HSE06 (partly with r2SCAN force constants) + T-matrix and Boltzmann transport gives an oxygen-on-nitrogen substitution in c-BN (defects of charge +1 at 1 × 10²⁰ cm⁻³, no scattering by free electrons or holes) (remark: the same calculation in r2SCAN missed its lab check on dopants that give free carriers; the defect's scattering is probably a little low) a ⟨τph-def⁻¹⟩ at 3 THz (IFC perturbation only) of 0.014 ns⁻¹, a ⟨τph-def⁻¹⟩ at 4 THz (IFC perturbation only) of 0.045 ns⁻¹, a ⟨τph-def⁻¹⟩ at 6 THz (IFC perturbation only) of 0.26 ns⁻¹, a ⟨τph-def⁻¹⟩ at 8 THz (IFC perturbation only) of 0.93 ns⁻¹, a ⟨τph-def⁻¹⟩ at 12 THz (IFC perturbation only) of 7.2 ns⁻¹ and a ⟨τph-def⁻¹⟩ at 16 THz (IFC perturbation only) of 39 ns⁻¹.
r2SCAN ΔSCF gives a nitrogen-on-oxygen substitution neighboring a missing oxygen atom in C-type Y2O3 (charge -1, atom: N with 4 Y at 2.22 to 2.31 Å, part of the defect) (remark: such values missed their lab check) a N 1s core-level binding energy shift relative to substitutional N on the O site in charge state -1 of 0.03 eV, an initial-state term of ΔEB(N 1s) (reference: N on the O site, defect charge -1) of 0.12 eV and a final-state relaxation contribution to the N 1s BE shift (reference: N on the O sublattice at charge -1) of -0.09 eV.
CCSD(T)//ωB97X-D3(BJ) predicts that the gas-phase reaction between WO2Cl2 and BH3 yielding the addition product WH(O)(BH2O)Cl2 (remark: not checked against measurements; its basis overbinds saddles with such heavy atoms, so the barrier is probably too low) has a singlet TS enthalpy at 298 K with respect to the isolated reactants (step 2 of 2) of -63.3 kJ/mol.
HSE06 ΔSCF on r2SCAN geometries predicts that an O atom (neighbours Ga at 1.82 Å (which has 4 O), Zn at 1.98 Å (4 O), Zn at 2.04 Å (4 O), Zn at 2.13 Å (5 O)) in amorphous multicomponent oxide with In, Ga and Zn cations in a mole ratio of 1:1:4 (non-defective cell, melt-quench realization 3) (remark: not checked against measurements; a learned potential made the glass) has an O 1s BE shift vs. mean O BE of the defect-free film of 0.21 eV.